Simulation summary

1. MgRuPBi in R3m: SevenNet-0 (machine-learned potential) softest optical mode frequency at q = 0 (negative if unstable) 28.49 cm-1
2. Ni4GeSi3 in R3: PBE cell parameter a 6.436 Å, lattice constant c 8.015 Å, ρ_calc 6.787 g/cm³, mean nearest-neighbour distance 2.385 Å
3. Sc2Ge2Se5 in P-3m1: LDA bulk modulus 46 GPa
4. In3NAsSb in P3m1, +1.6% biaxial strain in the (0001) plane: PBEsol strain perpendicular to the (0001) plane -1.069 %
5. Nb2Ti3CN4 in R3m: PBE mean density of states in a window of roughly ±0.2 eV centred on EF 0.366 states/eV per atom
6. TiReSe4 in P-6m2: PBE+D3(BJ) mean density of states in a window of roughly ±0.2 eV centred on EF 0.636 states/eV per atom, electron spin polarization in an energy window around EF 30.29 %, maximum local spin moment 0.395 Bohr magnetons
7. B5AsSb4 in R3m: WC conduction-band effective mass 0.30 m_e
8. hexagonal copper monosulfide, +3.6% uniaxial strain along [0001]: revPBE computed bandgap 0.0 eV
9. ZrSiC2 in P3m1: PBE bulk modulus 158 GPa
10. Hf2TiO6 in Immm: PBE (remark: without LO-TO splitting) ω_max(Γ) 657 cm-1
11. CrNa3O3 in P213: PBE+U maximum local spin moment 2.870 Bohr magnetons
12. Ga2YN3 in Immm: PET-OMAD-S (machine-learned potential) (remark: without LO-TO splitting) ω_max(Γ) 565 cm-1
13. Ag3V in Pm-3m, +0.5% uniaxial strain along [111]: PW91 computed bandgap 0.0 eV
14. Al2PAs in Cm, at 3 GPa: PBEsol maximum first-shell As–neighbour separation r_max 2.430 Å, ΔV/V -3.449 %
15. RuMoSi in F-43m, on the lattice of MoCoSi: PET-OMat-S (machine-learned potential) (remark: without LO-TO splitting) ω_max(Γ) 386 cm-1
16. Hf3CN2 in P-3m1: SCAN cell volume per atom 12 Å³ per atom